Calculated properties

* wurtzite AlN, yttrium–boron complex (Y_Al–B_Al), charge +1, spin 1/2, about Cs symmetry, nucleus: Y with 5 N at 2.15 to 2.96 Å, part of the defect, 2.96 Å from the atom with the most spin: DD-PBE0 on HSE06 geometries net spin within the atom's Voronoi cell 0.000 electrons
* 4H-CSi (P6₃mc, #186), silver atom occupying a silicon lattice site (Ag_Si), 4H polytype, charge -1, spin 1, on the hexagonal site of Si, about C3v symmetry, nucleus: Si with 4 C at 1.83 to 1.89 Å, 1.83 Å from the atom with the most spin, mean of 3 alike: DD-PBE0 on HSE06 geometries net spin within the atom's Voronoi cell 0.003 electrons
* cubic diamond (C), silicon–magnesium complex (Si_C–Mg_C), charge -1, spin 1/2, about Cs symmetry, nucleus: C with 4 C at 1.51 to 1.55 Å, 4.41 Å from the atom with the most spin, mean of 2 alike: r2SCAN on HSE06 geometries net spin within the atom's Voronoi cell 0.011 electrons
* zinc blende Si₀.₅Ge₀.₅, manganese in an interstitial position (Mnᵢ), an ordered alloy, charge +2, spin 5/2, about Td symmetry, nucleus: Ge with 4 Si at 2.40 to 2.47 Å and 1 Mn at 2.83 Å, 2.83 Å from the atom with the most spin, mean of 6 alike: r2SCAN on HSE06 geometries net spin within the atom's Voronoi cell 0.040 electrons